Calculated properties

| Formula | Space group | Case | Functional | Remark | Result |
|---|---|---|---|---|---|
| β-Si3N4 | - | C_N-B_Si pair, charge -1, spin 1/2, on the N site with 3 Si at a mean 1.73 Å, about Cs symmetry, nucleus: N with 3 Si at 1.72 to 1.74 Å, 2.92 Å from the atom with the most spin, mean of 2 alike | PBEsol on HSE06 geometries | - | isotropic ¹⁴N hyperfine coupling a 2.51 MHz; axial ¹⁴N hyperfine coupling b (A∥ = a + 2b) 0.81 MHz; quadrupole coupling eQVzz/h of ¹⁴N -2.17 MHz; net spin on the atom (in its Voronoi cell) 0.013 electrons |
| wurtzite AlN | - | point defect Al_N, charge -1, spin 1/2, about Cs symmetry, nucleus: N with 4 Al at 1.85 to 1.93 Å, 3.33 Å from the atom with the most spin, mean of 2 alike | DFT-HSE06 | - | isotropic ¹⁴N hyperfine coupling a 3.49 MHz; axial ¹⁴N hyperfine coupling b (A∥ = a + 2b) 0.85 MHz; net spin on the atom (in its Voronoi cell) 0.014 electrons; net s spin on the atom (in its PAW sphere) 0.001 electrons; net p spin on the atom (in its PAW sphere) 0.009 electrons |
| BN | F-43m | point defect B_i, charge 0, spin 1/2, about C2v symmetry, nucleus: N with 4 B at 1.52 to 1.58 Å, 2.23 Å from the atom with the most spin, mean of 4 alike | PBEsol on HSE06 geometries | - | isotropic ¹⁴N hyperfine coupling a 8.84 MHz; axial ¹⁴N hyperfine coupling b (A∥ = a + 2b) 1.13 MHz; quadrupole coupling eQVzz/h of ¹⁴N -0.77 MHz; net spin on the atom (in its Voronoi cell) 0.019 electrons |
| wurtzite GaN | - | point defect Co_i, charge +1, spin 1, about C3v symmetry, nucleus: N with 4 Ga at 1.94 to 2.06 Å and 1 Co at 2.13 Å, 2.13 Å from the atom with the most spin, mean of 3 alike | DFT-HSE06 | - | isotropic ¹⁴N hyperfine coupling a 5.96 MHz; axial ¹⁴N hyperfine coupling b (A∥ = a + 2b) 0.87 MHz; quadrupole coupling eQVzz/h of ¹⁴N 0.57 MHz; field-gradient asymmetry η 0.21; net spin on the atom (in its Voronoi cell) 0.011 electrons; net s spin on the atom (in its PAW sphere) 0.004 electrons |
| Si2N2O | Cmc21 | F on O's site next to interstitial H, charge -1, spin 1/2, about Cs symmetry, nucleus: N with 3 Si at 1.71 to 1.79 Å, 1.79 Å from the atom with the most spin, mean of 2 alike | PBEsol on HSE06 geometries | this charge is never the stable one | isotropic ¹⁴N hyperfine coupling a 20.2 MHz; axial ¹⁴N hyperfine coupling b (A∥ = a + 2b) 1.64 MHz; quadrupole coupling eQVzz/h of ¹⁴N -2.21 MHz; net spin on the atom (in its Voronoi cell) 0.041 electrons |